DFT results

Q: What does scalar-relativistic MP2 give for the Ga–Pb pair (neutral atoms, isolated) (lowest-energy state found, with respect to the isolated atoms) (remark: not checked against measurements; lacks spin-orbit coupling, which matters here)?
A: The interaction energy at a separation of 1.1 Å is 133.4 eV, the interaction energy at a separation of 1.2 Å is 83.94 eV, the interaction energy at a separation of 1.3 Å is 53.28 eV, the interaction energy at a separation of 1.4 Å is 33.95 eV, the interaction energy at a separation of 1.5 Å is 21.56 eV and the interaction energy at a separation of 1.6 Å is 13.53 eV.

Task: estimate the a collision-limit estimate on r2SCAN-D4//PBE0-D3(BJ) result for the gas-phase reaction Ni(thd)2 → Ni(thd) + thd (thd: 2,2,6,6-tetramethyl-3,5-heptanedionato) (remark: not checked against measurements; a ground state's spin is unsure).
Answer: log10 of the upper limit to the high-pressure-limit rate constant (s⁻¹) at 200 °C -22.9, log10 of the upper limit to the high-pressure-limit rate constant (s⁻¹) at 300 °C -14.9 and log10 of the upper limit to the high-pressure-limit rate constant (s⁻¹) at 400 °C -9.2